Calculations on a sheet of ordered InSe₀.₅S₀.₅ with rSCAN (remark: doubtful: it includes the strain energy of another functional's geometry) yield an energy of mixing from InSe and InS as such sheets of 1.975 meV/atom.